r²SCAN with semicore states gives an O atom (bonded to 3 In and 1 Zn at 2.13 to 2.18 Å) in amorphous form of InGaZnO4 (defect-free, quenched sample 1) (remark: such values missed their lab check; a learned potential made the glass) a nuclear quadrupole coupling constant C_Q of ¹⁷O of 2.52 MHz.